{"compound": "SrSi2", "space_group": "P4132", "method": "PET-OMat-S (machine-learned potential)", "lowest optical phonon at the zone centre (negative if imaginary) [cm⁻¹]": 80.20}
{"compound": "NbHfO4", "space_group": "P2_1/c", "method": "SevenNet-l3i5 (machine-learned potential)", "remark": "without LO-TO splitting", "highest zone-center phonon frequency [cm-1]": 679}
{"compound": "HfSnSeS3", "system": "sheet", "method": "PBE", "computed smallest direct gap [eV]": 0.264}
{"compound": "B1 lanthanum monoarsenide", "system": "+1.5% uniaxial strain along [110]", "method": "PBEsol", "energy relative to the unstrained cell [meV/atom]": 1.700, "uniaxial stress, positive in tension [GPa]": 1.302}
{"compound": "wurtzite aluminium arsenide", "space_group": "P6_3mc", "method": "HSE06@PBE", "computed smallest direct gap [eV]": 2.485, "measured": "AlAs (F-43m): smallest direct gap 3.0 eV (approximate)"}
{"compound": "In3NSb2", "space_group": "P3m1", "method": "r2SCAN", "density [g/cm³]": 5.923, "mean distance to the nearest neighbour [Å]": 2.507, "lattice constant a [Å]": 4.258, "lattice constant c [Å]": 10.75, "mean distance from the Sb site to its 4 nearest neighbours [Å]": 2.773}
{"compound": "In2BP2As", "space_group": "Imm2", "method": "PBEsol", "transverse speed of sound in a polycrystal [km/s]": 2.981, "elastic Debye temperature [K]": 359.1}
{"compound": "Hf3ZrS6Se2", "space_group": "Cm", "method": "MACE-MPA-0+D3(BJ) (machine-learned potential)", "shear modulus (Hill average) [GPa]": 25.28, "Young's modulus (Hill average) [GPa]": 62.36}
{"compound": "NiCrMo4P6", "space_group": "C2/m", "method": "PBE", "net magnetic moment [μB/atom]": 0.00}
{"compound": "WTiO4", "space_group": "Cmmm", "method": "r2SCAN", "remark": "doubtful: it includes the strain energy of another functional's geometry", "formation energy [eV/atom]": -2.62}
{"compound": "TiWZr2Si4", "space_group": "Pm", "method": "r2SCAN", "density of states within about 0.2 eV of the Fermi level [states/eV per atom]": 0.476}
{"compound": "Al3InB2N6", "space_group": "P3m1", "method": "PBEsol", "mean electron effective mass [m_e]": 0.48}